Computed values

[r2SCAN] CaY2O4 (space group Fd-3m): mean atomic volume = 15.8 Å³ per atom
[r2SCAN] Ni₃InSnSe₂ (space group R3̄m, no. 166), neutral tin on the indium site, simulation box of 28 atoms: electronic density of states near the Fermi level (within about 0.4 eV) = 0.507 states/eV per atom